Calculations on gaseous TiOCl2 (name: dichlorooxotitanium) with ωB97M-V//ωB97X-D3(BJ) yield a contribution of chlorine 3p atomic orbitals to the molecular orbital that loses an electron on vertical ionization of 79 %, a contribution of oxygen 2p atomic orbitals to the molecular orbital that loses an electron on vertical ionization of 20 % and a r_rms (ionized orbital, vertical ionization) of 2.3 angstrom.
With transition-state theory on r2SCAN+rVV10, we obtain for the reaction O-H* + HfCp(OMe)3 → O-Hf(C5H5)(OMe)2* + MeOH (HfCp(OMe)3 = (cyclopentadienyl)trimethoxohafnium) at a full inhibitor layer of acetic acid (bound by AcOH + OH* → C2H3O2* + H2O; 3.4 per nm²), less one molecule per cell, on amorphous SiO2 surface with an OH density of 4.1 nm⁻² (10 Pa gas pressure, 1.45 nm² cell) (remark: not checked against measurements; one patch of a glass that a learned potential made; the slab has a lower form; with estimated vibrations) an Ea(from adsorbed state, 250 °C) in the Arrhenius rate law of 0.53 eV, a log10 A (s⁻¹), reaction from the adsorbed state, 250 °C of 13.1, a log10(k/s⁻¹) from the adsorbed state at 250 °C of 8.0, a log10 kr (reverse reaction, kr in s⁻¹) at 250 °C of 7.4, an Arrhenius activation energy of the gaseous product's desorption step, 250 °C of 0.48 eV and a log10 of the frequency factor for desorption of the gaseous product in s⁻¹ at 250 °C of 16.9.
Calculations on gaseous Ni(CO)3(py) (name: tricarbonyl(pyridine)nickel) with r2SCAN-D4//ωB97X-D3(BJ) (remark: not checked against measurements) yield an EA_ad of 0.56 eV and an anion vertical detachment energy of 0.56 eV.
With PBEsol, we obtain for Al_Re-V_Re pair in Al6Re in Cmcm, orthorhombic (remark: the same calculation in r2SCAN missed its lab check on diffusion in compounds) an effective E_f of the defect in stoichiometric material at 300 °C of 2.32 eV.